First-principles data

1. V3GaC in Cmcm, dilute As solute: r²SCAN heat of solution of As -1.37 eV, heat of solution of As at saturation 0.26 eV, change of volume by one atom of As -0.9 Å³
2. Ti4CN3 in Pm-3m, No. 221, isolated As impurity: r²SCAN heat of solution of As 2.70 eV, heat of solution of As at saturation 3.89 eV, change of volume by one atom of As 14.7 Å³
3. γ-Nb4N3 in I4/mmm, dilute As solute: r²SCAN heat of solution of As 1.71 eV, heat of solution of As at saturation 2.81 eV, change of volume by one atom of As 7.0 Å³
4. MgNiSi2 in P21/m, No. 11, isolated As impurity: r²SCAN heat of solution of As -0.41 eV, heat of solution of As at saturation 1.16 eV, change of volume by one atom of As 1.8 Å³, excess of the heat at saturation over that from the element 1.57 eV
5. Nb3AlC2 in P63/mmc, No. 194, isolated As impurity: r²SCAN heat of solution of As -0.08 eV, heat of solution of As at saturation 1.09 eV, change of volume by one atom of As -2.3 Å³
6. Ti8CN7 in Fm-3m, No. 225, isolated As impurity: r²SCAN heat of solution of As 2.98 eV, heat of solution of As at saturation 4.13 eV, change of volume by one atom of As 14.5 Å³